Simulation summary

crystal	space group	case	theory	remark	result
TaNbN2 (tantalum niobium nitride)	Imm2	(1 0 0) slab, 4.4 Å thin film	DFT (PBE)	-	density of states N(E) averaged over approximately EF ± 0.2 eV 0.833 states/eV per atom
Al1 Ge1 H1 Sr1	P3m1	(11-20) slab, 6.4 Å thin film	optB88-vdW	doubtful: it includes the strain energy of another functional's geometry	surface energy 1.00 J/m²